Simulation summary

At the r2SCAN+rVV10//rev-vdW-DF2 level, the reaction Ru(cyclo[C(CH2CH2)CHCHCHCH])(dmpd)* → Ru(dmpd)* + cyclo[C(CH2CH2)CHCHCHCH]* on Ru(10-11) (dmpd: 2,4-dimethylpentadienyl) (remark: this method puts whole depositions too far uphill) shows a surface reaction energy ΔE, each adsorbate in its own cell of -0.28 eV. At the RPBE//rev-vdW-DF2 level, the surface reaction Al(C2H5)2F_ads → Al(C2H5)2_ads + F_ads on IrAl(110), Al/Ir termination (remark: this method puts whole depositions too far uphill) shows a surface reaction energy ΔE, each adsorbate in its own cell of 0.78 eV.